Computed values

According to r²SCAN+rVV10, P4/mmm CoPt(101) on Fm-3m Pd(111) has an interfacial work of separation of 4.31 J m-2, a minimum distance across the interface d$_{min}$ of 2.63 Å and a contact potential difference Φ(CoPt) − Φ(Pd) of -0.369 eV. At the r²SCAN+rVV10 with HSE06 band edges level, the trigonal Pr$_{2}$O$_{2}$S(01$\bar{1}$1)/tetragonal BaTiO$_{3}$(100) heterojunction (remark: 4f levels left out) shows a valence band offset E$_{v}$(Pr$_{2}$O$_{2}$S) − E$_{v}$(BaTiO$_{3}$) of 0.840 eV and a conduction band offset E$_{c}$(Pr$_{2}$O$_{2}$S) − E$_{c}$(BaTiO$_{3}$) of 1.43 eV.